First-principles data

| Compound | Case | Method | Remark | Result |
|---|---|---|---|---|
| gas-phase reaction SiF3I → SiF2I + F | - | a collision-limit estimate on CCSD(T)//PBE0-D3(BJ) | not checked against measurements | maximum possible log10 k∞ at 200 °C, k∞ in s⁻¹ -54.6; maximum possible log10 k∞ at 300 °C, k∞ in s⁻¹ -41.9; maximum possible log10 k∞ at 400 °C, k∞ in s⁻¹ -33.0 |
| gas-phase reaction AlMeCl2(C2H4) → AlMeCl2 + C2H4 | - | a collision-limit estimate on ωB97M-V//PBE0-D3(BJ) | not checked against measurements | maximum possible log10 k∞ at 200 °C, k∞ in s⁻¹ 12.1; maximum possible log10 k∞ at 300 °C, k∞ in s⁻¹ 12.9 |
| gas-phase reaction Ge(guan)2 → Ge(guan) + guan | guan: N,N'-diisopropyl-2-dimethylamidoguanidinato | a collision-limit estimate on ωB97M-V//PBE0-D3(BJ) | not checked against measurements | maximum possible log10 k∞ at 200 °C, k∞ in s⁻¹ -10.8; maximum possible log10 k∞ at 300 °C, k∞ in s⁻¹ -5.2; maximum possible log10 k∞ at 400 °C, k∞ in s⁻¹ -1.2 |
| gas-phase reaction MnCp(CO)2(py) → MnCp(CO)2 + pyridine | py: pyridine | a collision-limit estimate on CCSD(T)//PBE0-D3(BJ) | not checked against measurements; a ground state's spin is unsure | maximum possible log10 k∞ at 200 °C, k∞ in s⁻¹ 2.7; maximum possible log10 k∞ at 300 °C, k∞ in s⁻¹ 5.8; maximum possible log10 k∞ at 400 °C, k∞ in s⁻¹ 8.0 |
| gas-phase reaction [Li(NH2)]2 → 2 Li(NH2) | - | a collision-limit estimate on PBE0-D3(BJ) | not checked against measurements | maximum possible log10 k∞ at 200 °C, k∞ in s⁻¹ -10.5; maximum possible log10 k∞ at 300 °C, k∞ in s⁻¹ -5.6; maximum possible log10 k∞ at 400 °C, k∞ in s⁻¹ -2.2 |
| gas-phase reaction YH3 → YH2 + H | - | a collision-limit estimate on ωB97M-V//PBE0-D3(BJ) | not checked against measurements | maximum possible log10 k∞ at 200 °C, k∞ in s⁻¹ -17.6; maximum possible log10 k∞ at 300 °C, k∞ in s⁻¹ -11.7; maximum possible log10 k∞ at 400 °C, k∞ in s⁻¹ -7.6 |
| the gas-phase reaction GaMe2(NEt2) → GaMe2 + NEt2 | - | a collision-limit estimate on ωB97M(2)//PBE0-D3(BJ) | not checked against measurements | maximum possible log10 k∞ at 200 °C, k∞ in s⁻¹ -17.7; maximum possible log10 k∞ at 300 °C, k∞ in s⁻¹ -11.2; maximum possible log10 k∞ at 400 °C, k∞ in s⁻¹ -6.6 |
| gas-phase reaction AsMe2 → AsMe + Me | - | a collision-limit estimate on PBE0-D3(BJ) | not checked against measurements | maximum possible log10 k∞ at 200 °C, k∞ in s⁻¹ -10.1; maximum possible log10 k∞ at 300 °C, k∞ in s⁻¹ -5.3; maximum possible log10 k∞ at 400 °C, k∞ in s⁻¹ -2.0 |
| gas-phase reaction ZnH(hmds) → ZnH + hmds | hmds: bis(trimethylsilyl)amido | a collision-limit estimate on ωB97M-V//PBE0-D3(BJ) | not checked against measurements; unsure, as CCSD(T) disagrees | maximum possible log10 k∞ at 200 °C, k∞ in s⁻¹ -24.5; maximum possible log10 k∞ at 300 °C, k∞ in s⁻¹ -16.9; maximum possible log10 k∞ at 400 °C, k∞ in s⁻¹ -11.6 |
| gas-phase reaction Zr(vinyl)4 → Zr(vinyl)3 + vinyl | - | a collision-limit estimate on ωB97M(2)//PBE0-D3(BJ) | not checked against measurements | maximum possible log10 k∞ at 200 °C, k∞ in s⁻¹ -15.9; maximum possible log10 k∞ at 300 °C, k∞ in s⁻¹ -9.8; maximum possible log10 k∞ at 400 °C, k∞ in s⁻¹ -5.6 |
| the gas-phase reaction WF6 → WF5 + F | - | a collision-limit estimate on PBE0-D3(BJ) | not checked against measurements | maximum possible log10 k∞ at 200 °C, k∞ in s⁻¹ -33.9; maximum possible log10 k∞ at 300 °C, k∞ in s⁻¹ -24.7; maximum possible log10 k∞ at 400 °C, k∞ in s⁻¹ -18.2 |
| gas-phase reaction AlMe2(CH2tBu) → AlMe2 + CH2tBu | - | a collision-limit estimate on CCSD(T)//PBE0-D3(BJ) | not checked against measurements | maximum possible log10 k∞ at 200 °C, k∞ in s⁻¹ -16.8; maximum possible log10 k∞ at 300 °C, k∞ in s⁻¹ -10.4; maximum possible log10 k∞ at 400 °C, k∞ in s⁻¹ -6.0 |
| gas-phase reaction Si(NMe2)(OH)3 → Si(OH)3 + NMe2 | - | a collision-limit estimate on ωB97M-V//PBE0-D3(BJ) | not checked against measurements | maximum possible log10 k∞ at 200 °C, k∞ in s⁻¹ -27.8; maximum possible log10 k∞ at 300 °C, k∞ in s⁻¹ -19.5; maximum possible log10 k∞ at 400 °C, k∞ in s⁻¹ -13.7 |
| gas-phase reaction ZrHCl3 → ZrHCl2 + Cl | - | a collision-limit estimate on PBE0-D3(BJ) | not checked against measurements | maximum possible log10 k∞ at 200 °C, k∞ in s⁻¹ -37.0; maximum possible log10 k∞ at 300 °C, k∞ in s⁻¹ -27.6; maximum possible log10 k∞ at 400 °C, k∞ in s⁻¹ -20.9 |
| gas-phase reaction Hf(CF3)Cl3 → HfCl3 + CF3 | - | a collision-limit estimate on ωB97M-V//PBE0-D3(BJ) | not checked against measurements | maximum possible log10 k∞ at 200 °C, k∞ in s⁻¹ -14.7; maximum possible log10 k∞ at 300 °C, k∞ in s⁻¹ -8.8; maximum possible log10 k∞ at 400 °C, k∞ in s⁻¹ -4.7 |
| gas-phase reaction AsMe2(NHMe) → AsMe2 + NHMe | - | a collision-limit estimate on ωB97M(2)//PBE0-D3(BJ) | not checked against measurements | maximum possible log10 k∞ at 200 °C, k∞ in s⁻¹ -10.8; maximum possible log10 k∞ at 300 °C, k∞ in s⁻¹ -5.6; maximum possible log10 k∞ at 400 °C, k∞ in s⁻¹ -2.0 |
| gas-phase reaction Cu(nacnac)(PMe3) → Cu(nacnac) + PMe3 | nacnac: N,N'-dimethyl-2,4-pentanediiminato | a collision-limit estimate on PBE0-D3(BJ) | not checked against measurements | maximum possible log10 k∞ at 200 °C, k∞ in s⁻¹ 2.3; maximum possible log10 k∞ at 300 °C, k∞ in s⁻¹ 5.1; maximum possible log10 k∞ at 400 °C, k∞ in s⁻¹ 7.1 |
| the gas-phase reaction Sn(SiH3)4 → Sn(SiH3)3 + SiH3 | - | a collision-limit estimate on ωB97M-V//PBE0-D3(BJ) | not checked against measurements | maximum possible log10 k∞ at 200 °C, k∞ in s⁻¹ -10.4; maximum possible log10 k∞ at 300 °C, k∞ in s⁻¹ -5.3; maximum possible log10 k∞ at 400 °C, k∞ in s⁻¹ -1.6 |
| gas-phase reaction MoF2Cl3 → MoFCl3 + F | - | a collision-limit estimate on CCSD(T)//PBE0-D3(BJ) | not checked against measurements | maximum possible log10 k∞ at 200 °C, k∞ in s⁻¹ -19.5; maximum possible log10 k∞ at 300 °C, k∞ in s⁻¹ -13.1; maximum possible log10 k∞ at 400 °C, k∞ in s⁻¹ -8.6 |
| gas-phase reaction AlH3(PH3) → AlH3 + PH3 | - | a collision-limit estimate on CCSD(T)//PBE0-D3(BJ) | not checked against measurements | maximum possible log10 k∞ at 200 °C, k∞ in s⁻¹ 10.2; maximum possible log10 k∞ at 300 °C, k∞ in s⁻¹ 11.2; maximum possible log10 k∞ at 400 °C, k∞ in s⁻¹ 11.9 |
| gas-phase reaction Si(OMe)3(SMe) → Si(OMe)3 + SMe | - | a collision-limit estimate on ωB97M(2)//PBE0-D3(BJ) | not checked against measurements | maximum possible log10 k∞ at 200 °C, k∞ in s⁻¹ -24.5; maximum possible log10 k∞ at 300 °C, k∞ in s⁻¹ -16.9; maximum possible log10 k∞ at 400 °C, k∞ in s⁻¹ -11.6 |
| the gas-phase reaction PF3 → PF2 + F | - | a collision-limit estimate on CCSD(T)//PBE0-D3(BJ) | not checked against measurements | maximum possible log10 k∞ at 200 °C, k∞ in s⁻¹ -42.6; maximum possible log10 k∞ at 300 °C, k∞ in s⁻¹ -32.0; maximum possible log10 k∞ at 400 °C, k∞ in s⁻¹ -24.7 |
| gas-phase reaction Ge(CH2Ph)Cl3 → GeCl3 + CH2Ph | - | a collision-limit estimate on PBE0-D3(BJ) | not checked against measurements | maximum possible log10 k∞ at 200 °C, k∞ in s⁻¹ -9.5; maximum possible log10 k∞ at 300 °C, k∞ in s⁻¹ -4.4; maximum possible log10 k∞ at 400 °C, k∞ in s⁻¹ -0.7 |
| gas-phase reaction SnMe2(NH2)2 → SnMe(NH2)2 + Me | - | a collision-limit estimate on PBE0-D3(BJ) | not checked against measurements | maximum possible log10 k∞ at 200 °C, k∞ in s⁻¹ -10.8; maximum possible log10 k∞ at 300 °C, k∞ in s⁻¹ -5.6; maximum possible log10 k∞ at 400 °C, k∞ in s⁻¹ -2.0 |